- Cu<sub>3</sub>Zn<sub>3</sub>P<sub>4</sub> (space group P-43m, cubic): GGA-PBE energy of formation 0.03 eV per atom